DFT results

SiO2(110) (I-42d)/Lu2Ti2O7(100) (Fd-3m), coincidence cell 3 by r²SCAN+rVV10 => work of interfacial separation 1.36 J/m2, minimum distance across the interface d_min 1.60 angstrom, dipole potential step across the interface 0.661 eV
Ta2N(10-10) (P-31m)/Sb(0001) (R-3m) by r²SCAN+rVV10 => work of interfacial separation 1.90 J/m2, minimum distance across the interface d_min 2.73 angstrom, contact potential difference -0.0291 eV
TaBO4(110) (I4_1/amd)/GeTe(100) (Fm-3m) by r²SCAN+rVV10 => work of interfacial separation 0.439 J/m2, minimum distance across the interface d_min 1.92 angstrom, dipole potential step across the interface 0.736 eV
As(0001) (R-3m)/Au(111) (Fm-3m) by r²SCAN+rVV10 => work of interfacial separation 1.04 J/m2, minimum distance across the interface d_min 2.55 angstrom, contact potential difference -0.725 eV
P63/mmc Ru(10-10) on P3121 BaZnO2(10-10) by r²SCAN+rVV10 (remark: this method failed a lab check: work of separation) => work of interfacial separation 2.18 J/m2
Ca4P2O(001) (I4/mmm)/BaS(100) (Fm-3m) by r²SCAN+rVV10 => work of interfacial separation 1.25 J/m2, minimum distance across the interface d_min 2.79 angstrom, dipole potential step across the interface 0.426 eV
Pnma SrHfO3(001) on Fd-3m ZnAl2O4(110) by r²SCAN+rVV10 => work of interfacial separation 3.02 J/m2, minimum distance across the interface d_min 1.81 angstrom, dipole potential step across the interface -1.21 eV
Ba2ZrS4(001) (I4/mmm)/ZnO(10-10) (P6_3mc) by r²SCAN+rVV10 => work of interfacial separation 1.50 J/m2, minimum distance across the interface d_min 2.33 angstrom, dipole potential step across the interface -1.54 eV
polar orthorhombic hafnia-type ZrO2(110) with a NiAl(110) overlayer by r²SCAN+rVV10 (remark: this method failed a lab check: a work of adhesion's change between two substrates) => work of separation (WoS) 1.68 J/m2, work of adhesion (lesser of the work of separation and twice the metal surface energy) 1.68 J/m2, Young contact angle θY 99.1 deg
InSe(0001) (P-6m2)/BaMg2P2(0001) (P-3m1) by r²SCAN+rVV10 => work of interfacial separation 0.335 J/m2, minimum distance across the interface d_min 2.85 angstrom, dipole potential step across the interface 0.181 eV
Fm-3m Mg2Sn(110) on I-42d CuGaS2(101) by r²SCAN+rVV10 => work of interfacial separation 0.964 J/m2, minimum distance across the interface d_min 2.47 angstrom, dipole potential step across the interface -1.04 eV
Li(100) (Im-3m)/TaSi2(0001) (P6_422) by r²SCAN+rVV10 => work of interfacial separation 1.87 J/m2, minimum distance across the interface d_min 2.35 angstrom, contact potential difference -1.20 eV
CoGa3(111) (P4_2/mnm)/Ca2PI(0001) (R-3m) by r²SCAN+rVV10 (remark: this method failed a lab check: work of separation) => work of interfacial separation 0.494 J/m2
AlP(110) (F-43m)/Bi2In4S9(100) (P2_1/m) by r²SCAN+rVV10 => work of interfacial separation 0.775 J/m2, minimum distance across the interface d_min 2.27 angstrom, dipole potential step across the interface 0.530 eV
InSbS3(001) (Pnma)/ZnPtF6(01-12) (R-3) by r²SCAN+rVV10 => work of interfacial separation 0.193 J/m2, minimum distance across the interface d_min 2.70 angstrom, dipole potential step across the interface -0.438 eV
Fm-3m Au(111) on P63/mmc InGaO3(0001) by r²SCAN+rVV10 (remark: this method failed a lab check: work of separation) => work of interfacial separation 0.621 J/m2
Sn(110) (I4_1/amd)/VRh3(110) (Pm-3m) by r²SCAN+rVV10 => work of interfacial separation 4.24 J/m2, minimum distance across the interface d_min 2.61 angstrom, contact potential difference 0.348 eV
Na(111) (Im-3m)/LaSn3(111) (Pm-3m), coincidence cell 2 by r²SCAN+rVV10 => work of interfacial separation 0.777 J/m2, minimum distance across the interface d_min 3.10 angstrom, contact potential difference -1.04 eV
B4C(010) (Cm)/CdZnTe2(100) (P-4m2) [zincblende (110)] by r²SCAN+rVV10 => work of interfacial separation 1.66 J/m2, minimum distance across the interface d_min 2.22 angstrom, dipole potential step across the interface -0.338 eV
C2/m As2Te3(100) on P-3m1 SnSe2(0001) by r²SCAN+rVV10 => work of interfacial separation 0.219 J/m2, minimum distance across the interface d_min 3.45 angstrom, dipole potential step across the interface -0.977 eV
InOF(101) (Fddd)/Zn2SnO4(100) (Imma) [spinel (110)] by r²SCAN+rVV10 => work of interfacial separation 1.61 J/m2, minimum distance across the interface d_min 1.98 angstrom, dipole potential step across the interface 0.581 eV
TiN(100) (Fm-3m)/CsO(013) (Immm), coincidence cell 2 by r²SCAN+rVV10 (remark: this method failed a lab check: work of separation) => work of interfacial separation 0.220 J/m2
Ba2ZrO4(001) (I4/mmm)/CsF(100) (Fm-3m) by r²SCAN+rVV10 => work of interfacial separation 0.804 J/m2, minimum distance across the interface d_min 2.71 angstrom, dipole potential step across the interface 0.729 eV
P4/mmm FePt(001) on R-3m CuGaO2(01-12) by r²SCAN+rVV10 (remark: this method failed a lab check: work of separation) => work of interfacial separation 1.77 J/m2